Computed values

| Compound | Case | Method | Remark | RA product [fΩ m²] | Landauer conductance per unit area [×10¹⁵ S/m²] |
|---|---|---|---|---|---|
| the N-terminated rock-salt TaN(111) / fcc Al(111) junction | listed from the bottom up, matched at 13:16 surface cells, strained by up to 0.4%, each crystal's close-packed rows turned from the last one's by 14° | PBEsol + Landauer transport | the same calculation in r2SCAN missed its lab check on sharp joins of pure metals; an idealized interface; a layer is distorted or partly rebuilt | 4.09 | 0.2115 |